Calculated properties

Calculations on an O atom (in O2Ru; bonded to Ru, and to Ru of the surface) of reacted RuO4 (split into O2Ru (on Ru) and 2 × O (on Ru)) on (2×2)-O_hcp/Ru(0001) at θ_O = 0.25 (adsorption density 0.99 nm⁻²) with r2SCAN+rVV10 (remark: other products may be lower) yield an oxygen–ruthenium bond length of 1.77 Å, an interatomic distance of the O-Ru bond (adsorbate to substrate) of 2.02 Å and a vertical distance above the highest heavy atom of the adsorbate-free surface of 0.8 Å.
Calculations on an O atom (in O4Ru; bonded to Ru, and to Si of the surface) of reacted RuO4 (turned into CH3O4Ru (with CH3 from the slab, on Si)) on amorphous SiO2 surface at a coverage of 4.1 Si-CH3 groups per nm² (adsorption density 0.69 nm⁻²) with r2SCAN+rVV10 (remark: one small patch, and a learned potential made the glass; other products may be lower) yield an oxygen–ruthenium bond length of 1.91 Å, an interatomic distance of the O-Si bond (adsorbate to substrate) of 1.62 Å and a vertical distance above the highest heavy atom of the adsorbate-free surface of 0.2 Å.